Computed values

compound & space group & functional & remark & calculated energy difference ΔE (absorption onset minus band gap) [eV] & direct optical absorption onset E$_{onset}$ at 10 μm⁻¹ [eV] & direct absorption coefficient at 589 nm [per μm] & limiting efficiency of a 0.5-micrometre-thick solar cell based on the direct absorption spectrum [%] \\
\hline
Ag2SnSe3 & Fdd2 & r²SCAN+rVV10 shifted to the HSE06 gap & - & 0.49 & 2.06 & 12 & 18.6 \\
Tb$_2$PrK$_3$Te$_6$ & C2/m, #12 & r²SCAN+rVV10 shifted to the HSE06 gap & 4f levels left out & 0.86 & 2.86 & 0.00 & 5.3 \\
Sn$_2$PbSe$_2$S & Fmm2, #42 & r²SCAN+rVV10 shifted to the HSE06 gap & - & 0.01 & 0.89 & 58 & 4.0 \\
Na3Sr3Bi2Sb & P-62m & r²SCAN+rVV10 shifted to the HSE06 gap & - & 0.15 & 2.12 & 9.7 & 29.0 \\
TiCeO$_3$Br & C2/m, #12 & r²SCAN+U shifted to the HSE06 gap & - & 0.05 & 5.59 & 0.00 & 6.7 \\
RuCaF$_6$ & C2/m, #12 & r²SCAN+rVV10 shifted to the HSE06 gap & - & 0.08 & 4.14 & 0.00 & 3.0 \\
CuGd$_2$RbSe$_4$ & Cmcm, #63 & r²SCAN+rVV10 shifted to the HSE06 gap & - & 0.36 & 2.99 & 1.1 & 14.8 \\
FeGe$_4$P$_4$ & P1, #1 & r²SCAN shifted to the HSE06 gap & - & 0.27 & 2.47 & 3.3 & 20.2 \\
Sn$_3$RaS$_4$ & Pm, #6 & r²SCAN+rVV10 shifted to the HSE06 gap & - & 0.01 & 2.20 & 7.4 & 31.9 \\
BiKO$_2$ & C2/c, #15 & r²SCAN shifted to the HSE06 gap & - & 0.83 & 4.14 & 0.00 & 2.4 \\
MgAgSrF$_6$ & P4$_2$nm, #102 & r²SCAN shifted to the HSE06 gap & - & 0.00 & 3.20 & 0.00 & 4.0 \\
PtAc$_4$LiO$_8$ & Cmmm, #65 & r²SCAN shifted to the HSE06 gap & - & 0.08 & 1.92 & 4.8 & 26.4 \\